At the PBEsol level, a two-dimensional structure of BrCl₂Fe₂I₅Mg₂ shows a largest local magnetic moment (spin contribution) of 3.391 μ_B and a mixing enthalpy ΔH_mix with respect to MgFeClBr₃ and MgFeClI₃ in the same 2D structure of -3.538 meV per atom.
According to PBE, the (001) face of wolframite-type MnMoO₄ (space group P2/c) (5.0 Å slab) (remark: not the ground state) has a largest local magnetic moment (spin contribution) of 3.784 μ_B.